DFT results

crystal & space group & case & functional & remark & result \\
\hline
monoclinic C$_{12}$H$_{16}$CdN$_2$S$_8$ & C2/m & biaxially strained by -1.6% in the (010) plane & r2SCAN+D3(BJ) & doubtful & hole effective mass (harmonic mean over directions) 2.938 m₀ \\
monoclinic MgSn$_2$PbTe$_4$ & P2/m & - & WC & - & volume 31.0 A^3/atom \\